Computed values

crystal & symmetry & system & functional & remark & result \\
\hline
HfO₂(001) (monoclinic, clean surface) & - & C atom (bonded to 3 H and C; one of 2 alike) of intact adsorbed Ru(EtCp)2, coverage 0.95 per nm² & r2SCAN on r2SCAN+rVV10 geometries & the surface is metastable, as it has a lower form; partly dissociated, with a bond stretched by over 18%; a bond of the surface opens & ground-state QTAIM charge of C 0.03 e; Bader atomic charge q(C) in the core-hole final state, hole charge counted -1.08 e; screening electrons gained by the adsorbate with the core hole (Bader count, which overstates charge transfer) 0.15; spread of initial-state C 1s binding-energy shifts over like sites (maximum minus minimum) 0.12 eV \\
TiC & Fm-3m & Ir migration by the vacancy mechanism, on C's site, paired with a vacancy of C, rich limits set by the pure elements or spontaneous vacancies, ignoring other compounds & r²SCAN & this method missed its lab check; diffusion in real samples may be far faster & activation energy of diffusion with equilibrium vacancies, Ti-rich 2.04 eV; activation energy of diffusion with equilibrium vacancies, C-rich 2.84 eV \\
Ag (metallic silver) & Fm3̄m & Pd solute atom at an Ag lattice site, coherent TB on (111),, relative to its site in the bulk & r2SCAN (VASP) & not checked against measurements & site energy at 0.0 Å from the fault center (hexagonal stacking) 0.015 eV; site energy ΔE in a cubic (ABC) stacking environment, 2.4 Å from the central plane of the planar defect 0.008 eV; site energy ΔE in a cubic (ABC) stacking environment, 4.8 Å from the central plane of the planar defect 0.001 eV \\
TaSi₂ (tantalum disilicide) & P6₂22 & solute Sb atoms, rich limits set by the pure elements or spontaneous vacancies, ignoring other compounds & r²SCAN & not checked against measurements & activation energy for interstitial diffusion at equilibrium under Ta-rich conditions, referenced to the most stable site 7.15 eV; activation energy for interstitial diffusion at equilibrium under Si-rich conditions, referenced to the most stable site 6.46 eV \\
reduction half-reaction [GeF(OH)₃(H₂O)] + 2 e⁻ ⇌ [GeOF(OH)]²⁻ + 2 H₂O in aqueous solution & - & - & ωB97M-V/SMD//B3LYP-D4 with 12 explicit outer waters plus a DLPNO-CCSD(T) correction found without them & the method's mean absolute error on like measurements is 0.08 V & standard reduction potential vs. SHE -0.84 V \\
alpha-tungsten monoboride & I4₁/amd & - & r2SCAN + spin-orbit coupling + Boltzmann transport & the same calculation in r2SCAN missed its lab check & phonon-limited electron mean free path at 295 K along the a axis, calculated as ρλ divided by the phonon-limited resistivity 6.63 nm; electron mean free path λ along c at 295 K, from the ρλ product and the phonon-limited resistivity 7.15 nm; electron mean free path along [100], weighted by contribution to the current, at 295 K 7.34 nm; current-weighted electron mean free path along the c axis at 295 K 7.65 nm \\
amorphous In-Ga-Zn oxide (In:Ga:Zn = 2:1:3) & - & Zn atom (bonded to 4 O; 2.98 Å from the defect) at interstitial H (charge -1; as a hydroxyl; nearest metals Zn at 2.5 Å, Ga at 2.7 Å, Zn at 2.7 Å, In at 2.9 Å and In at 2.9 Å) & r²SCAN & not checked against measurements; a learned potential made the glass; it may ionize in a larger cell; metals trap two of the electrons, and in HSE06 such forms are almost never as stable as charge +1; includes a lasting rearrangement of the glass; without the cell's charged background, about 0.2 eV higher per unit of positive charge; with the core hole its sign may differ & Zn 1s BE shift (initial state only) vs. mean Zn BE of the defect-free film 0.03 eV; change in the atom's initial-state Zn 1s binding energy on introducing the defect 0.13 eV \\
first intermediate in the aqueous cleavage of the Si-N bond of Si(NH2)F2-NHSiH3 (a cluster model of silicon nitride) by HF with HCl & - & 3 further explicit waters, etchant at 1 mol/L, its parts already together, associative path; at this point: adduct & ωB97M-V/SMD//B3LYP-D4 & - & WBI of the Si–N bond to the leaving group 0.81; central Si atomic charge (IAO) 1.96 e; q_IAO(leaving N) -1.20 e \\